At the RPBE//rev-vdW-DF2 level, NbCl₅/NbSi₂(10-12) (Si-terminated, Si precoverage 13.7 nm⁻²) (simulation cell of 1.53 nm² in the surface plane) (remark: the same calculation in rev-vdW-DF2 missed its lab check on clean surfaces; a ligand has nearly left the adsorbed molecule; it may split as it lands; the layer has a lower arrangement that the search missed; the clean surface was searched harder than the layer) shows a ΔE_ads relative to the clean surface (positive = weaker adsorption) of 0.45 eV.

According to HSE06 on r²SCAN geometries, an O atom (bonded to 3 Ga at 1.84 to 1.89 Å) in amorphous In-Ga-Zn oxide (In:Ga:Zn = 1:4:1) (defect-free, quenched sample 3) (remark: such values missed their lab check; a learned potential made the glass) has a C_Q(¹⁷O) of 6.02 MHz.

At the rev-vdW-DF2 level, CO-precovered Ru(0001) (9.8 CO per nm²) with adsorbed NH₃ (simulation cell of 1.02 nm² in the surface plane) (remark: this method missed its lab check on clean surfaces) shows an adsorption energy E_ads (negative = bound) of -1.73 eV and a ΔE_ads relative to the clean surface (positive = weaker adsorption) of -0.55 eV.

At the harmonic transition-state theory on RPBE//rev-vdW-DF2 level, the reaction Hf(CpH)Cl2* → HfCl2* + CpH* on Hf/N-terminated HfN(100) (remark: only an estimate, as no saddle converged) shows a log10(k1/s⁻¹), forward step, T = 200 °C of -0.8, a log10(k1/s⁻¹), forward step, T = 300 °C of 1.5, a log10(k1/s⁻¹), forward step, T = 400 °C of 3.1 and a lg(k_rev/s⁻¹) at 300 °C, site-normalised, unit coverages of 6.9.

At the r²SCAN+rVV10//rev-vdW-DF2 level, loss of F from RhF₆* giving RhF₅* + F* on Si-terminated MnP-type RhSi(011), axes b < a < c, pre-dosed with 12.6 Si per nm² (simulation cell of 1.58 nm² in the surface plane) (remark: the same calculation in rev-vdW-DF2 missed its lab check on clean surfaces' barriers; the surface itself rearranges; the layer rearranges into a higher form than its reference, and a lower one may exist; an adsorbed state may be short-lived; it may split as it lands; the search may have missed a lower arrangement of the layer; no saddle was found on the path; further bonds break past the saddle) shows an E_max(proposed path) − E(adsorbed reactant) of 0.00 eV.

According to rev-vdW-DF2//r²SCAN+rVV10, the reaction Sc* + 3 CH3OH(g) → Sc vacancy holding 3 H + Sc(OCH3)3(g) at a top Sc atom (originally bonded to 5 O) on bare (111) facet of bixbyite-structured Sc₂O₃ (lateral cell area of 1.67 nm²) (remark: r2SCAN+rVV10 missed its lab check on which materials etch) has an overall energy of reaction per atom etched of 1.25 eV.

At the harmonic transition-state theory on rev-vdW-DF2 level, the reaction ZrI* + H* → Zr* + HI* on Al-terminated D023-ZrAl3(110) (remark: this method missed its lab check on barriers; no saddle was found on the path) shows a log10 of the forward rate constant in site⁻¹ s⁻¹ at 200 °C and unit coverages of -13.0, a log10 of the forward rate constant in site⁻¹ s⁻¹ at 300 °C and unit coverages of -8.2, a log10 of the forward rate constant in site⁻¹ s⁻¹ at 400 °C and unit coverages of -4.8 and a lg(k_rev/s⁻¹) at 300 °C, site-normalised, unit coverages of 12.8.

According to PBEsol on rescaled r²SCAN geometries, an excess oxygen atom in a-ZrB₂ (averaged over cells, excluding ZPE) (remark: not checked against measurements; a most stable site has a host atom moved to another place, and a lower one may have been missed; a cell of the glass isn't fully settled; the settled glass's own saddles weren't calculated, which makes the barrier unsure; for H in metallic glasses such barriers are mostly above the measured ones; a learned potential made the glass) has a diffusion activation energy ED of 2.58 eV.

At the harmonic transition-state theory on optB88-vdW//rev-vdW-DF2 level, the reaction Ti(Cp)* → Ti(cyclo[CCHCHCHCH])* + H* on Si/Ti-terminated Ti5Si3(0001) (remark: the same calculation in rev-vdW-DF2 missed its lab check on barriers) shows a log10(k1/s⁻¹), forward step, T = 200 °C of 4.6, a log10(k1/s⁻¹), forward step, T = 300 °C of 6.0 and a log10(k1/s⁻¹), forward step, T = 400 °C of 6.9.

At the HSE06 on r²SCAN geometries level, an O atom (bonded to 3 In and 1 Ga at 1.90 to 2.26 Å) in non-crystalline In-Ga oxide of metal composition In:Ga = 2:1 (quenched structure 4, no defects) (remark: such values missed their lab check; a learned potential made the glass) shows a C_Q(¹⁷O) of -3.33 MHz.

According to HSE, an O atom (bonded to 3 Al at 1.78 to 1.94 Å; 2.2 Å from the defect's centre; 5.3 Å into the amorphous Al2O3 from the other interface) at an O vacancy (charge +2; 5.2 Å into the amorphous Al2O3 from the interface) in a stack of amorphous Al₂O₃/amorphous In₃GaZn₂O₈ heterostructure (remark: one small model of the interface; includes a wider rearrangement of the stack) has an O IAO charge (ground state) of -0.88 e.

According to r²SCAN, CdS (space group P6₃mc) (WZ, (0001)[2-1-10] shear loading, other σij = 0) has a deformation energy (21% strain in shear) of 47.5 meV atom⁻¹, a deformation energy (24.5% strain in shear) of 62.4 meV atom⁻¹, a deformation energy (28% strain in shear) of 78.0 meV atom⁻¹, a deformation energy (29.8% strain in shear) of 85.9 meV atom⁻¹ and a deformation energy (31.5% strain in shear) of 93.5 meV atom⁻¹.

According to HSE, Be on Al's site next to a vacancy of N in wurtzite AlN (space group P63mc) (in its lowest form at each charge) (remark: not checked against measurements) has a lowest of the three principal elastic dipole components, charge +2, Fermi level pinned to the VBM (positive = lattice dilation) of -2.1 eV, a P2 (principal elastic dipole components ordered P1 ≤ P2 ≤ P3, positive = expansive), q = +2, EF = E_VBM of 1.2 eV and a maximum eigenvalue of the elastic dipole tensor Pij for q = +2 and EF = E_VBM (positive = expansive) of 12.1 eV.

At the ωB97M-V/SMD//B3LYP-D4 level, TS2 for Si–O bond cleavage in Si(OSiH₃)(OH)₂-OSiH₃ (SiO₂ cluster model) by aqueous OH⁻ (no further explicit waters, etchant at 1 mol/L, associative path; at this point: Si-O breaks) shows a Wiberg bond order (WBO) of the silicon–oxygen bond to the leaving group of 0.22, a net atomic charge of the silicon centre from intrinsic atomic orbitals of 1.89 e and a leaving O atom charge (IAO) of -1.11 e.

According to PBE0-D3(BJ) on r²SCAN+rVV10 geometries, the reaction Si-H + H2S → Si-SH + H2 of one molecule with one Si-H bond in hydrogenated amorphous Si network (H₁₂Si₁₀₈) in which 10% of the atoms are H (bond length 1.5 Å (site chosen for a low product energy), attacked Si bonded to 1 H and 3 Si, leaving H bonded to 1 Si) (remark: a learned potential made the glass) has a computed electronic gap of the cell at k = 0 before the gas molecule enters of 2.23 eV, a computed reactant-state energy gap of the cell at the Gamma point (molecule alongside) of 2.15 eV, a computed Eg(Γ) at the transition state of 2.20 eV and a computed cell bandgap at the Γ point after the reaction of 2.21 eV.

According to r²SCAN+rVV10, the reaction H* + H* → H2(g) (recombinative desorption) at two top atoms that face each other across a trough (Al-H and As-H) on AlAs(110), otherwise clean (periodic cell with a 1.36 nm² cross section) (remark: its k-points omit Γ, so the gap may be too wide) has a computed band gap of the thin slab before the reaction step (surface states included) of 1.77 eV, a computed band gap of the thin slab at the transition state (surface states included) of 1.73 eV and a computed thin-slab band gap including surface states after the reaction and removal of any gaseous product of 1.85 eV.

At the harmonic transition-state theory on r²SCAN+rVV10//rev-vdW-DF2 level, the reaction CH* → C* + H* on Al/Cu-terminated η2-CuAl(001) (axes b < c < a) (remark: the same calculation in rev-vdW-DF2 missed its lab check on barriers) shows a log10(k1/s⁻¹), forward step, T = 200 °C of -8.9, a log10(k1/s⁻¹), forward step, T = 300 °C of -5.0, a log10(k1/s⁻¹), forward step, T = 400 °C of -2.3 and a lg(k_rev/s⁻¹) at 300 °C, site-normalised, unit coverages of 3.6.

According to PBEsol on HSE06 geometries, interstitial O (charge 0; 2.9 Å into the amorphous Al2O3 from the interface; nearest its centre are O at 0.0 Å, O at 1.5 Å and Al at 2.1 Å) in a stack of amorphous Al₂O₃/amorphous InGa₃Zn₂O₈ heterostructure (remark: atoms' shifts narrowly missed their lab check; one small model of the interface; includes a wider rearrangement of the stack) has an O 1s ΔBE due to the defect (initial state, single atom, r = 3.4 Å from the defect centre) of 0.03 eV, an initial-state ΔBE(O 1s) due to the defect (single atom, lower ΔBE of 2 site types 3.7 Å from defect center) of -0.23 eV and a defect-induced O 1s XPS binding energy shift in the initial-state approximation for the one atom of the higher-valued of 2 types located 3.7 Å from the center of the defect of 0.03 eV.

According to r²SCAN, a S interstitial defect in TiSi₂ (space group Fddd) (host Si forced off its site and replaced there by S, exposed to 1 bar H₂S + 1 bar H₂, compound formation suppressed) (remark: not checked against measurements; the lowest interstitial has a host atom off its site, which may take a high barrier to reach) has a common logarithm of the equilibrium S-to-host atom ratio in solid solution at 800 °C of -13.3.

At the rev-vdW-DF2 level, AlI₃ adsorbed on the mixed aluminum/rhodium-terminated (110) face of RhAl already carrying 15.8 aluminum adatoms per square nanometer (simulation cell of 1.01 nm² in the surface plane) (remark: this method missed its lab check on clean surfaces; the surface itself rearranges) shows an adsorption energy E_ads (negative = bound) of -2.42 eV.

According to RPBE//r²SCAN+rVV10, the etch step *NH2 + *NH → *N + NH3(g) (NH3 forming from NH2 and a neighbouring NH; once the site has reacted with 3 HF) on clean ZrN(100) surface (lateral cell area of 1.36 nm²) (remark: not checked against measurements; a higher saddle may lie on the way; its electronic state is in doubt; the initial surface may have a lower form; the saddle covers only a later part of the step) has an activation barrier of 0.64 eV.

At the r²SCAN level, an O atom (bonded to 1 In, 2 Ga and 1 Zn; 3.22 Å from the defect) at interstitial H (charge -1; as a hydroxyl; nearest metals Ga at 2.4 Å, Ga at 2.4 Å, In at 2.8 Å, Ga at 2.9 Å and Ga at 3.0 Å) in amorphous InGaZnO_x (In/Ga/Zn molar ratio 1/2/1) (remark: such values missed their lab check; a learned potential made the glass; it may ionize in a larger cell; metals trap two of the electrons, and in HSE06 such forms are almost never as stable as charge +1; includes a lasting rearrangement of the glass) shows a C_Q(¹⁷O) of 2.15 MHz and a η (EFG) of 0.76.

According to rev-vdW-DF2//r²SCAN+rVV10, the reaction O-H* + SiH2Cl2 → O-SiH2Cl* + HCl (first ligand exchange) on (0001)-oriented α-Al₂O₃ with a hydroxylated surface, 15.3 bridge-bonded OH per nm² (1.37 nm² slab cell) (remark: r2SCAN+rVV10 missed its lab check on barriers; the path ends above the lowest product, and the step's own rise may be far lower) has an energetic span δE, max(Ej − Ei) with state j after state i, desorption included of 0.62 eV.

At the rev-vdW-DF2 level, the band of the bend of OH bonded to Si (one mode per cell) at the reacting site before the step O-H* + SiMe3(NMe2) → O-SiMe3* + HNMe2 on dehydrated amorphous SiO₂ with strained, exposed Si and a free OH density of 1.4 nm⁻² (lateral cell size 1.5 nm²) (remark: not checked against measurements; one small patch, and a learned potential made the glass) shows a surface-normal component of the infrared intensity per cell of 57 km/mol.

According to r²SCAN, Mn on the Ni site at the (101) twin boundary in MnP-type NiSi (GB solute coverage = 0.99 atoms nm⁻²) (remark: a lower structure may exist; the solute's site lies off the boundary plane) has a minimum Mn–Si separation of 2.39 Å, a minimum Mn–Ni separation of 2.56 Å, a net atomic charge of the Mn solute from Bader analysis of 0.66 e, a normal expansion relative to the clean grain boundary of 0.09 Å and a μ(Mn solute) of 3.43 μB.

According to r²SCAN, a C vacancy near the interface of SiO2 on 4H-SiC(1-100) (2.0 Å into the 4H-SiC from interface 1, at a site bonded to 4 Si) (remark: one site in one model; shallow levels aren't counted; the defect moves or rebonds away from this site; includes a wider rearrangement of the stack) has a trap charge state in equilibrium with EF at Ev of 4H-SiC of 2 e and a stable charge state at the CBM of 4H-SiC of -2 e.

At the r²SCAN level, a H interstitial defect paired with a substitutional Ti impurity at the Hf site in monoclinic HfO₂ (space group P2₁/c) (charge 0, C1 symmetry, local vibrational mode: the 3rd highest of 3, a bend or wag of H across its bond to O) (remark: may lie within the host's longitudinal optical band) shows an ω_harm of 861 cm^-1 and a harmonic vibrational frequency with ¹⁸O substituted for ¹⁶O at an O site 0.98 Å from the defect H atom of 859 cm^-1.

At the r²SCAN level, interstitial H near the Si₃N₄/Si(111) interface (5.8 Å within the Si at interface 1, 2 Si bonding partners in the +1 state and 1 Si in the -1 state, EF = VBM(Si), H₂ molecule as reference) (remark: one site in one model; not checked against measurements) shows a formation energy, charge state +1 of 0.93 eV, a formation energy, charge state 0 of 1.52 eV and a formation energy, charge state -1 of 2.14 eV.

According to harmonic transition-state theory on optB88-vdW//rev-vdW-DF2, HCOOH* dissociation to HCOO* and H* on the PhEt-covered Mo(321) surface (1.2 PhEt/nm²) (1.67 nm² cell, PhEt: ethylbenzene) (remark: the same calculation in rev-vdW-DF2 missed its lab check on clean surfaces' barriers; any barrier to entering the layer is left out) has a log10 of the reactive sticking coefficient at 300 °C, neglecting site blocking by the layer of 0.0.

According to r²SCAN on r²SCAN+rVV10 geometries, a surface Pt atom (bonded to 9 Pt, and to Ga of the adsorbate; level with the adsorbate-free surface's top heavy atom; one of 3 alike) beside reacted GaEt3 (split into C2H5Ga (on Pt) and 2 × C2H5 (on Pt)) on bare Pt(111) (coverage 0.94 per nm²) (remark: other products may be lower) has a ground-state q_Bader(Pt) of -0.22 e and a QTAIM charge of Pt in the presence of the core hole, including the hole's charge of -0.12 e.

According to r²SCAN, V substituting for Al at the (112) antiphase boundary in NiAl (space group Pm-3m) (R = 1/2[11-1]) has a Bader charge on V at the site closest to the fault plane of 0.79 e, a nearest-neighbor distance of V on the site nearest the fault plane of 2.429 Å, a Bader charge of V far from the fault of 1.08 e, a shortest interatomic distance to V at a site far from the fault of 2.448 Å and a relaxation volume at a bulk-like site far from the fault plane of 1.0 Å3.

According to r²SCAN, GaAlAs2 (P-4m2) with Be on 12.5% of the Ga sites (1.4×10²¹ cm⁻³) (ordered alloy, periodic array of neutral dopants, at the undoped r2SCAN lattice) (remark: not checked against measurements) has an average relative lattice constant change expected on relaxing the supercell of -0.525 %, a relative change in lattice parameter c on relaxing the cell of -0.468 %, a linear strain transverse to c on releasing the cell constraint of -0.554 %, a lattice strain Δa/a0 normalised by the number of dopant atoms per unit volume of -3.84 Å3 and a computed change in Eg due only to the lattice strain from the dopants of 0.049 eV.